GaAl2BP4 (P3m1), (11-20) surface, 7.4 Å film | DFT-HSE06 | mean distance to the nearest neighbour 2.171 Å | distance between the film's outermost nuclei 6.289 Å | shortest distance between two atoms 1.890 Å
BaAgSeF(100) surface (P4/nmm), 4.3 Å slab | DFT-HSE06 | mean distance to the nearest neighbour 2.582 Å | distance between the film's outermost nuclei 2.927 Å | shortest distance between two atoms 2.533 Å
MnFe2Ge(110) surface (F-43m), 7.9 Å slab | DFT-PBEsol | mean distance to the nearest neighbour 2.408 Å | distance between the film's outermost nuclei 6.567 Å | shortest distance between two atoms 2.362 Å
TaRh (Pmma), (001) surface, 4.8 Å film | DFT-PBEsol | mean distance to the nearest neighbour 2.682 Å | distance between the film's outermost nuclei 2.780 Å | shortest distance between two atoms 2.682 Å
Pb5Se2Te3 (R-3m), (11-20) surface, 4.5 Å film | DFT-HSE06 | mean distance to the nearest neighbour 2.926 Å | distance between the film's outermost nuclei 2.434 Å | shortest distance between two atoms 2.823 Å
Zr2N2Te(11-20) surface (P63/mmc), 3.7 Å slab | DFT-r2SCAN | mean distance to the nearest neighbour 2.219 Å | distance between the film's outermost nuclei 3.109 Å | shortest distance between two atoms 2.027 Å
HfMoSi (P-62m), (10-10) surface, 6.1 Å film | DFT-r2SCAN | mean distance to the nearest neighbour 2.572 Å | distance between the film's outermost nuclei 4.476 Å | shortest distance between two atoms 2.495 Å
La2Pt6Zn, (0001)-oriented film, about 12 Å thick, orientation given in the ordered crystal's axes, with nickel in place of the outermost platinum | DFT-PBEsol | mean distance to the nearest neighbour 2.575 Å | height between the outermost atoms 9.233 Å | distance from a replaced site to the nearest atom of the rest of the film 2.402 Å
scandium orthovanadate (ScVO4) (P2/c), (010) surface plane, 15.6 Å slab | DFT-r2SCAN | mean distance to the nearest neighbour 1.806 Å | distance between the film's outermost nuclei 14.86 Å | shortest distance between two atoms 1.678 Å
SrCaMgAsSb (Cmc21), (100) surface, 9.0 Å film | DFT-HSE06 | mean distance to the nearest neighbour 2.801 Å | distance between the film's outermost nuclei 6.833 Å | shortest distance between two atoms 2.591 Å
PtCu5Zn6(001) surface (Immm), 17.2 Å slab | DFT-PBEsol | mean distance to the nearest neighbour 2.536 Å | distance between the film's outermost nuclei 15.38 Å | shortest distance between two atoms 2.490 Å
ordered Mg0.25Zn0.75Se0.75Te0.25(11-20) surface (R3m), 4.1 Å slab | DFT-HSE06 | mean distance to the nearest neighbour 2.429 Å | distance between the film's outermost nuclei 2.651 Å | shortest distance between two atoms 2.384 Å